{"formula": "intermetallic Sc₃MgCo", "sg": "P2₁/m", "xc": "r2SCAN", "nearest-neighbour spacing d(Co–Co) [Å]": 2.39, "shortest Sc–Co bond length [Å]": 2.54, "shortest Sc–Mg bond length [Å]": 3.10}